compound	symmetry	case	functional	result	expt.
calcium fluoride	P4₂/mnm, No. 136	-	LDA	formation energy -4.07 eV/atom	CaF2 (Fm-3m): formation enthalpy = -4.196 eV/atom
Ge1 O7 Si1 Sn1 Ti1	P1, No. 1	-	r²SCAN	lowest optical phonon at the zone centre (negative if imaginary) 94.15 cm⁻¹	-
Fe1 Ni1 P1	P6̄2m, No. 189	-	r²SCAN	lattice constant a 5.801 Å; lattice constant c 3.426 Å; density 7.261 g/cm³; mean distance to the nearest neighbour 2.258 Å; shortest distance from Ni to its first shell of neighbours 2.194 Å; longest distance from Ni to its first shell of neighbours 2.266 Å	-
Ge7 Si3	R3m, No. 160	+0.8% (112̄0) biaxial strain	PBEsol	volume 22.1 Å³/atom	-